Y5S7 (No. 12), neutral sulfur vacancy defect (site 4 of 4), calculated in a cell of 36 atoms by DFT-PBEsol → density of states N(E) averaged over approximately E_F ± 0.4 eV 0.252 states/eV per atom
SrGa2Si2 (No. 164) by PET-OMat-S (machine-learned potential) → incompressibility 49 GPa
CrIr5 (No. 38), neutral iridium vacancy defect (site 2 of 5), calculated in a cell of 36 atoms by hybrid DFT (HSE06) → density of states N(E) averaged over approximately E_F ± 0.4 eV 0.693 states/eV per atom
MgPt4PdSb (P4/mmm), neutral Sb-on-Pd antisite, 28-atom cell by MS-PBEl → density of states N(E) averaged over approximately E_F ± 0.4 eV 0.329 states/eV per atom
GeS2 (I-42d), Rh substituting for Ge, 1 in 10 by DFT (r2SCAN) → net μ_spin per cell 0.999 Bohr magnetons, largest on-site spin moment 0.489 Bohr magnetons
La4Ga3Sn (No. 25), neutral gallium vacancy defect (site 1 of 3), calculated in a cell of 32 atoms by HSE12s → density of states N(E) averaged over approximately E_F ± 0.4 eV 0.834 states/eV per atom
HfTaPd6 (No. 194), neutral tantalum vacancy defect, 48-atom host supercell, chemical potentials taken from the elemental phases by hybrid DFT (HSE06) (remark: doubtful: it includes the strain energy of another functional's geometry) → E_f 1.3 eV
LaRhPdSbAs (P4/nmm) by HSE12 → density of states N(E) averaged over approximately E_F ± 0.2 eV 0.273 states/eV per atom
Al2AsSb (R-3m), (010) surface, 7.6 Å film by hybrid DFT (HSE06) → calculated bandgap 0.0 eV
Bi8O8Te3S (No. 123) by MACE-MPA-0 (machine-learned potential) → polycrystalline shear modulus in the Voigt-Reuss-Hill approximation 17.35 GPa, Young's modulus E in the Hill approximation 48.78 GPa, highest Γ-point phonon frequency of the simulation cell 462.2 1/cm, enthalpy of mixing ΔH_mix from the Pnnm end members Bi2O2S and Bi2O2Te 15.59 meV/atom, Hill-averaged Poisson ratio 0.406
SnGeSe2Te2 (No. 1) by GW (G₀W₀@r2SCAN) → median of the optical transition energies 4.266 eV
Sc3RhAl3Si2 (P-62m), (10-10) surface, 5.7 Å film by DFT (r2SCAN) → mean nearest-neighbour (NN) spacing 2.615 Å, height difference between the highest and lowest nuclei in the film 4.516 Å, separation of the closest pair of atoms 2.562 Å
Au2CuIn (No. 139) by PET-OMAD-S (machine-learned potential) → lowest q = 0 optical phonon frequency ν_opt (minus sign if imaginary) 53.98 1/cm
NiSnTe4 (P2/m), neutral Te vacancy (next to 2 Ni), 24-atom cell by DFT-PBEsol → density of states N(E) averaged over approximately E_F ± 0.4 eV 0.515 states/eV per atom
HfZrTa2Se8, neutral selenium vacancy defect (next to 2 Hf and 1 Ta) in a sheet, calculated in a cell of 36 atoms by DFT (r2SCAN) → vertical distance between the top and bottom atoms 3.505 Å, mean radial displacement of the defect's first coordination shell (positive outward) 0.386 Å, maximum atomic displacement in the host lattice 0.423 Å
Ti6PdSb (No. 200) by DFT-PBEsol → incompressibility 138 GPa